Computed values

hexagonal Ti3Cu2Ga3 [No. 189] by rev-vdW-DF2 → calculated bandgap energy 0.00 eV
tetragonal YPt2P2 [No. 129] by r2SCAN → cell volume per atom 17.1 Å³ per atom
trigonal Sc4Sb2BiP [No. 164] by r2SCAN+SOC → cell volume per atom 24.2 Å³ per atom
trigonal H2Ca2O3 [No. 164], uniaxial strain ∥ [11-20]: +1.6% by GLLB-SC (remark: doubtful) → directionally averaged hole effective mass (harmonic mean) 2.136 m_0
tetragonal ZrNH [No. 93] by OFR2 → energy relative to the ordered F-43m structure 236.6 meV per atom
hexagonal PtNi7 [No. 187] by HISS → calculated bandgap energy 0.00 eV
orthorhombic Sc2VPO8 [No. 38] by r2SCAN (remark: doubtful) → heat of formation -3.14 eV/atom
tetragonal In3AlAs2Sb2 [No. 115], fixed In3AlP2Sb2 cell by HSE06 → average nearest-neighbor distance ⟨dNN⟩ 2.613 Å, ⟨dNN⟩ (As site, 4-fold coordination) 2.551 Å
tetragonal TaPt2Ni [No. 139], uniaxial strain ∥ [001]: +2% by MACE-MPA-0 (machine-learned potential) → cell volume per atom 14.9 Å³ per atom
orthorhombic NbIr2Co [No. 40], fixed WIr2Co cell by rMS-RPBEl → D(E) averaged from about 0.2 eV below to about 0.2 eV above EF 0.524 states/eV per atom
hexagonal Ti2Rh2GaAl [No. 187] by PBEsol (remark: without LO-TO splitting) → highest-frequency Γ mode without LO–TO splitting 339 cm^-1
PtPdCo6Si4 [Pm] by PBEsol → D(E) averaged from about 0.4 eV below to about 0.4 eV above EF 0.825 states/eV per atom, spin polarization around the Fermi energy -19.73 %, largest local spin magnetic moment μ_spin 0.599 Bohr magnetons